According to HSE06+D3, rhombohedral TiSHI in R3m has a calculated bandgap energy of 1.5 eV.

According to DFT-LDA, trigonal Cr<sub>2</sub>TiSiC<sub>4</sub> in P3m1 has a calculated bandgap energy of 0.0 eV.